Calculated properties

When BaSrPBr (R3m, no. 160) is calculated with MS0, the mean electron effective mass is 0.51 electron masses.
We ran HSE06+D3(BJ) on SrCa3S2Cl4 (Pm, no. 6) and found that its mean electron effective mass is 0.69 electron masses.
We ran rev-vdW-DF2 on Mo2S2SeTe (Cm, no. 8) (remark: doubtful) and found that its mean electron effective mass is 0.60 electron masses.
When BiSbV2O8 (I-4, no. 82) is calculated with r2SCAN+rVV10, the mean electron effective mass is 1.01 electron masses.
We ran HSE06+D3(BJ) on a two-dimensional (2D) nanosheet of W2S3Te (C2/m, no. 12) (4-layer slab) and found that its mean electron effective mass is 0.50 electron masses.
When a two-dimensional (2D) nanosheet of boron monoselenide (Fmm2, no. 42) (4-layer slab) is calculated with revTPSS (remark: doubtful), the mean electron effective mass is 0.30 electron masses.
We ran LDA on ZnCdGe2O6 (R3) and found that its mean electron effective mass is 0.20 electron masses.
We ran r2SCAN+D3(BJ) on a sheet of BiTe2 (C2/m) (1 layer) and found that its mean electron effective mass is 0.20 electron masses.
We ran GLLB-SC on GeSeS (Pc, no. 7) and found that its mean electron effective mass is 0.68 electron masses.
When RbZnInAs2 (C2/m, no. 12) is calculated with SG4, the mean electron effective mass is 0.09 electron masses.
When a two-dimensional (2D) nanosheet of WMo2SSe5 (Cm, no. 8) (layer number N = 1) is calculated with LDA, the mean electron effective mass is 0.50 electron masses.
We ran PBEsol on CsKZn2As2 (P-3m1, no. 164) and found that its mean electron effective mass is 0.05 electron masses.